Computed values

Ru(CH3C(O)CHC(CH2)O)(acac)2 adsorbed on Ru(0001) precovered with 15.7 Si per nm² (1.59 nm² cell, acac: acetylacetonate) was studied in RPBE//rev-vdW-DF2 (remark: the same calculation in rev-vdW-DF2 missed its lab check on clean surfaces; close to its periodic image, so may depend on the cell's size; the search may have missed a lower arrangement of the layer; it binds differently on the clean surface), where its change in adsorption energy from the clean surface (positive if weaker) equals -0.49 eV.